Simulation summary

GaGeO3 [P-31m], -3.6% uniaxial strain along [11-20]; SevenNet-0 (machine-learned potential); strain energy: 8.896 meV/atom; applied uniaxial stress (σ > 0 for tension): -5.910 GPa
Bi₄CdGa₄Te [R3m], +3% biaxial strain in the (11-20) plane, other dimensions held; HSE06; strain energy: 16.63 meV/atom; average in-plane stress (σxx + σyy)/2 (tensile > 0): 2.573 GPa
Se₅Sn₃Te [R3], +0.75% biaxial strain in the (0001) plane; r2SCAN+rVV10; strain energy: 1.137 meV/atom; average in-plane stress (σxx + σyy)/2 (tensile > 0): 0.868 GPa
chalcopyrite CuBSe2 [I-42d], -3% uniaxial strain along [001]; PBEsol+D3; strain energy: 3.105 meV/atom; applied uniaxial stress (σ > 0 for tension): -2.058 GPa
Pt5Au [P4/mmm], +2.4% biaxial strain in the (001) plane; HSE12 (remark: doubtful); strain energy: -1.407 meV/atom
fluorite-type BaF₂, +0.8% biaxial strain in the (110) plane; r²SCAN; strain energy: 0.476 meV/atom; average in-plane stress (σxx + σyy)/2 (tensile > 0): 0.787 GPa
PbSe₆Sn₅ [C2/m], +2.4% shear strain between [001] and [010]; PBEsol; strain energy: 1.621 meV/atom; stress in shear: 0.812 GPa
Al7As2Sb5 [R3m], -2% uniaxial strain along [11-20]; PBEsol; strain energy: 2.911 meV/atom; applied uniaxial stress (σ > 0 for tension): -1.722 GPa
TiSi2-type Al₂Ru, +1% biaxial strain in the (100) plane; LDA; strain energy: 3.307 meV/atom; average in-plane stress (σxx + σyy)/2 (tensile > 0): 3.955 GPa
Al₂InN₆Sc₂Y [Cm], +4.5% shear strain between [001] and [010]; PET-OMAD-S (machine-learned potential); strain energy: 10.39 meV/atom; stress in shear: 6.752 GPa
AgSn₂ [Fm3̄m], +1.6% biaxial strain in the (111) plane; PBEsol+D3(BJ) (remark: doubtful); strain energy: -0.059 meV/atom
delafossite CuO₂Y [R3̄m], -1% biaxial strain in the (11-20) plane; PBEsol; strain energy: 2.491 meV/atom; average in-plane stress (σxx + σyy)/2 (tensile > 0): -2.668 GPa
In3GaSeS3 [Pm], -2% biaxial strain in the (001) plane; PBEsol (remark: doubtful: it relaxed to a cell whose proportions differ from the given one's by over 8%); strain energy: 3.772 meV/atom; average in-plane stress (σxx + σyy)/2 (tensile > 0): -1.368 GPa
CdSe [P4₂/mnm], +1.2% shear strain between [110] and [001]; SCAN; strain energy: -0.365 meV/atom; stress in shear: 0.134 GPa
Se₂TlY [P6₃/mmc], -1% biaxial strain in the (0001) plane; PET-OMat-S (machine-learned potential); strain energy: 1.371 meV/atom; average in-plane stress (σxx + σyy)/2 (tensile > 0): -0.755 GPa
Ag₃Pt [Pm3̄m], +1% uniaxial strain along [111]; PET-OMAD-S (machine-learned potential); strain energy: 0.788 meV/atom; applied uniaxial stress (σ > 0 for tension): 1.564 GPa
Cs₂F₆NaRh [Fm3̄m], +4.5% biaxial strain in the (001) plane, other dimensions held; PBEsol; strain energy: 15.87 meV/atom; average in-plane stress (σxx + σyy)/2 (tensile > 0): 2.958 GPa
NaPRb₂ [P6₃/mmc], +1.5% biaxial strain in the (0001) plane, other dimensions held; PET-OMAD-S (machine-learned potential); strain energy: 1.895 meV/atom; average in-plane stress (σxx + σyy)/2 (tensile > 0): 0.576 GPa
ferroelectric LiO₃Ta [R3c], -1.5% uniaxial strain along [0001]; r²SCAN; strain energy: 1.756 meV/atom; applied uniaxial stress (σ > 0 for tension): -3.546 GPa
PbBrI [R-3m], +2% biaxial strain in the (0001) plane, other dimensions held; r2SCAN+D3(BJ); strain energy: 3.676 meV/atom; average in-plane stress (σxx + σyy)/2 (tensile > 0): 0.721 GPa
chalcopyrite AgInS₂ [I4̄2d], -4.5% biaxial strain in the (001) plane; GAM; strain energy: 15.83 meV/atom; average in-plane stress (σxx + σyy)/2 (tensile > 0): -2.146 GPa
BaIn₃Mg [I4̄m2], +1% biaxial strain in the (001) plane; SevenNet-0 (machine-learned potential); strain energy: 0.713 meV/atom; average in-plane stress (σxx + σyy)/2 (tensile > 0): 0.374 GPa
4H-CSi, +3% shear strain between [0001] and [1-100]; PBEsol; strain energy: 4.560 meV/atom; stress in shear: 4.658 GPa
ilmenite CdSnO3 [R-3], -2.4% biaxial strain in the (10-10) plane; PET-MAD-S 1.6 (machine-learned potential); strain energy: 10.27 meV/atom; average in-plane stress (σxx + σyy)/2 (tensile > 0): -5.349 GPa
As₂KTa [I4̄2d], +1.6% biaxial strain in the (001) plane; PBEsol; strain energy: 1.553 meV/atom; average in-plane stress (σxx + σyy)/2 (tensile > 0): 0.472 GPa
C₂HfSi [Pmc2₁], -2.4% biaxial strain in the (001) plane; BLYP; strain energy: 12.37 meV/atom; average in-plane stress (σxx + σyy)/2 (tensile > 0): -6.217 GPa
chalcopyrite ZnGeP2 [I-42d], +1% biaxial strain in the (110) plane; LDA; strain energy: 2.299 meV/atom; average in-plane stress (σxx + σyy)/2 (tensile > 0): 1.889 GPa
chalcopyrite As₂GeZn [I4̄2d], +2.4% biaxial strain in the (110) plane; r²SCAN; strain energy: 11.88 meV/atom; average in-plane stress (σxx + σyy)/2 (tensile > 0): 3.406 GPa
CaO₆Pb₂Pt [Cmmm], +1.5% uniaxial strain along [100]; MS-B86bl; strain energy: 1.453 meV/atom; applied uniaxial stress (σ > 0 for tension): 2.272 GPa
AuO₂Sc [R3̄m], +2% biaxial strain in the (0001) plane; AM05; strain energy: 7.025 meV/atom; average in-plane stress (σxx + σyy)/2 (tensile > 0): 4.008 GPa
ordered Sn₀.₅Ge₀.₅Se₂ [C2/m], -0.75% biaxial strain in the (100) plane; optB88-vdW; strain energy: 0.880 meV/atom; average in-plane stress (σxx + σyy)/2 (tensile > 0): -0.781 GPa
InPS3Se [P1], +1.5% uniaxial strain along [001]; r²SCAN; strain energy: 0.594 meV/atom; applied uniaxial stress (σ > 0 for tension): 0.504 GPa